orthorhombic CrRhV4 [Cmmm]
functional: r2SCAN
elastic modulus c11: 285 GPa
elastic modulus c12: 75.4 GPa
elastic modulus c13: 144 GPa
elastic modulus c22: 312 GPa
elastic modulus c23: 83.3 GPa
elastic modulus c33: 291 GPa

orthorhombic Bi3La2Sn3 [Pmmm]
functional: r²SCAN+rVV10
ε″ (interband, 3 eV): 14
ε″ (interband, 5 eV): 6.0

monoclinic Al2Ca2Cu3 [C2/m]
functional: r2SCAN
Ca 3d projected DOS at the Fermi level (states/eV per Ca atom): 0.46
Cu 3d projected DOS at the Fermi level (states/eV per Cu atom): 0.094
Al 3p projected DOS at the Fermi level (states/eV per Al atom): 0.61

triclinic C16H18Cu3N2O18P4 [P-1]
functional: r²SCAN+rVV10 shifted to the HSE06 gap
refractive index extrapolated to infinite wavelength: 1.69
high-frequency relative permittivity: 2.87
refractive index n (λ = 589 nm): 1.72
zero-frequency electronic birefringence Δn(0): 0.251
refractive-index anisotropy at 589 nm: 0.280
Abbe coefficient: 35